First-principles data

H7TaYb (P2_1/m, no. 11) / r2SCAN / ρλ product along the least favorable axis 377 ×10⁻¹⁶ Ω m²
V2PdPt9 (P4/mmm) / r2SCAN / ρλ product along the least favorable axis 25.5 ×10⁻¹⁶ Ω m²
As2IrZr6 (P-62m, no. 189) / r2SCAN / ρλ product along the least favorable axis 27.3 ×10⁻¹⁶ Ω m²
Br8KV2 (C2/m, no. 12) / r2SCAN+U+rVV10 / ρλ product along the least favorable axis 234 ×10⁻¹⁶ Ω m² / degree of spin polarization of the current 100 %
CuO2Zr4 (Cmcm, no. 63) / r2SCAN / ρλ product along the least favorable axis 25.3 ×10⁻¹⁶ Ω m²
AgPtSr2 (P2_1/m, no. 11) / r2SCAN / ρλ product along the least favorable axis 36.9 ×10⁻¹⁶ Ω m²
As2Fe2Y (I4/mmm, no. 139) / r2SCAN / ρλ product along the least favorable axis 71.9 ×10⁻¹⁶ Ω m²
As2CuLa6 (P-62m, no. 189) / r2SCAN+rVV10 / ρλ product along the least favorable axis 30.1 ×10⁻¹⁶ Ω m² / degree of spin polarization of the current -4 %
Sc3OsO (Cmcm) / r2SCAN / ρλ product along the least favorable axis 37.6 ×10⁻¹⁶ Ω m²
In2Pd (I4/mcm, no. 140) / r2SCAN / ρλ product along the least favorable axis 13.2 ×10⁻¹⁶ Ω m²
Cu5TiZn6 (Immm, no. 71) / r2SCAN / ρλ product along the least favorable axis 33.6 ×10⁻¹⁶ Ω m²
NiPdAu2Bi6 (P21/c) / r2SCAN+rVV10 / ρλ product along the least favorable axis 22.5 ×10⁻¹⁶ Ω m²
Mo4TiV (P4/mmm, no. 123) / r2SCAN / ρλ product along the least favorable axis 12.3 ×10⁻¹⁶ Ω m²
MgHf2Zr6 (P-6m2) / r2SCAN / ρλ product along the least favorable axis 41.4 ×10⁻¹⁶ Ω m²
Eu5Pt2 (C2/c) / r2SCAN / ρλ product along the least favorable axis 51.1 ×10⁻¹⁶ Ω m² / degree of spin polarization of the current -24 %
Ba2NRhZn (P2_1/m, no. 11) / r2SCAN+rVV10 / ρλ product along the least favorable axis 355 ×10⁻¹⁶ Ω m²